DFT results

Within DD-r²SCAN, a nearest-neighbor Va_{Al}–H_{i} pair in theta-aluminum(III) oxide (most stable configuration of each charge state) (remark: the supercell may bias an open shell's anisotropy; not checked against measurements) is found to have a lowest principal value of the force dipole tensor at defect charge q = 0 (positive when it dilates the crystal) of -9.7 eV, an intermediate principal elastic dipole component, charge 0 (sign convention: positive = expansive) of 1.1 eV and a P1 in the 0 charge state (elastic dipole principal values ordered P1 ≥ P2 ≥ P3, positive for dilatation of the crystal) of 5.4 eV. Within r²SCAN, a Cu_{In} center in zinc-blende indium monophosphide (most stable configuration of each charge state) is found to have a lowest principal value of the force dipole tensor at defect charge q = 0 (positive when it dilates the crystal) of -9.4 eV, an intermediate principal elastic dipole component, charge 0 (sign convention: positive = expansive) of -9.1 eV and a P1 in the 0 charge state (elastic dipole principal values ordered P1 ≥ P2 ≥ P3, positive for dilatation of the crystal) of -5.1 eV. Al on Hf's site next to a vacancy of O in HfZrO4 (Pc) (an ordered alloy, in its lowest form at each charge) was studied in HSE06 (remark: not checked against measurements), where its lowest eigenvalue of the elastic dipole tensor in charge state +1, with the Fermi level at the VBM (positive for lattice expansion) equals -7.5 eV, its intermediate principal value of the force dipole tensor (elastic dipole, positive for dilation of the crystal) in the +1 charge state, EF at the valence band top equals 0.2 eV and its largest eigenvalue of the defect force-dipole tensor at charge +1, with the Fermi level at the valence band edge (positive when the defect expands the lattice) equals 6.4 eV. A S_{i} center in beta-trisilicon tetranitride (in the lowest-lying minimum on its diffusion path) was studied in HSE06 (remark: not checked against measurements), where its lowest principal value of the force dipole tensor at defect charge q = 0 (positive when it dilates the crystal) equals 5.8 eV, its intermediate principal elastic dipole component, charge 0 (sign convention: positive = expansive) equals 6.4 eV and its P1 in the 0 charge state (elastic dipole principal values ordered P1 ≥ P2 ≥ P3, positive for dilatation of the crystal) equals 9.3 eV.